DFT results

Q: What does HSE06 give for ZrHfSi2O8 (I-4m2, no. 119)?
A: The calculated Eg is 6.62 eV.

Q: What does HSE06 give for Y3As2Bi (P-3m1, no. 164)?
A: The calculated Eg is 0.00 eV.

Q: What does HSE06 give for a film, in (010) orientation, of Zn3ZrSc (thickness ≈ 13 Å, indices referred to the ordered cell, Lu substituted for the outermost Sc)?
A: The calculated Eg is 0.00 eV.

Task: estimate the HISS result for Zn6RuCa2 (P-3m1, no. 164).
Answer: calculated Eg 0.00 eV

Q: What does HSEsol give for SnCaBaP2 (Cmc21, no. 36)?
A: The calculated Eg is 1.10 eV.

Task: estimate the LDA result for the (10-10) facet of ZrMgSb2 (P-3m1, no. 164) (7.1 Å thick film).
Answer: calculated Eg 0.00 eV

Q: What does BLYP give for the (10-10) facet of TiSc2B6 (P6/mmm, no. 191) (18.5 Å thick film)?
A: The calculated Eg is 0.00 eV.

Task: estimate the HLE16 result for a sheet of ZrSeHI (R3m) (1 layer).
Answer: calculated Eg 1.82 eV

Q: What does GW (G0W0 from r2SCAN) give for RhAuGeS4 (Imma, no. 74)?
A: The calculated Eg is 1.31 eV.

Task: estimate the LDA result for Fe4HfGe6 (I-42m, no. 121).
Answer: calculated Eg 0.29 eV

Task: estimate the HSE06 result for Zn3Zr2Sc (P4/mmm, no. 123).
Answer: calculated Eg 0.00 eV

Q: What does r²SCAN give for Zn6S5Se (R3, no. 146)?
A: The calculated Eg is 2.60 eV.